According to r²SCAN+rVV10, PdSiSe3 (space group C2/m) (at 600 K) has a median phonon group velocity (heat-carrying modes, κ_max direction) of 2.2 km s⁻¹ and a τ_median of heat carriers along the axis of largest κ of 7.5 ps.

According to r²SCAN+rVV10, CsTmSiS4 (space group P212121) has a constant-volume specific heat capacity at 298 K of 0.336 J g⁻¹ K⁻¹.